First-principles data

Crystal  Space group  Method  Formation energy from the elements [eV atom⁻¹]
Zn<sub>2</sub>TlI<sub>5</sub>  C2  PBEsol  -0.72